r²SCAN+rVV10 gives the etch step (*Si)GeCl3 + HCl(g) → *SiH + GeCl4(g) (HCl breaking the last Ge-Si back bond) on H-terminated Si(111) (one H per surface Si atom) (1.15 nm² cell) (remark: its k-points omit Γ, so the gap may be too wide) a vacuum-aligned lowest unoccupied level of the product slab, free of gaseous products of -3.62 eV.